- tetragonal NpOS (P4/nmm, no. 129), face: (0 0 1): r2SCAN share of the equilibrium shape on {001} 34 %